r2SCAN predicts that U2PS (R-3m, #166) has a −ΔE for reaction with Fe(s) of 0.00 eV/atom and a first-stage gravimetric Fe uptake capacity of 0.0 %.

r2SCAN predicts that UAs (uranium arsenide) (R-3m, #166) has a −ΔE for reaction with Fe(s) of 0.00 eV/atom and a first-stage gravimetric Fe uptake capacity of 0.0 %.

r2SCAN gives U5CN3 (R3m) (remark: the crystal is unstable) a −ΔE for reaction with Fe(s) of 0.20 eV/atom.

r2SCAN predicts that U2FeP2 (P6_3/mmc, #194) has a −ΔE for reaction with Fe(s) of 0.00 eV/atom and a first-stage gravimetric Fe uptake capacity of 0.0 %.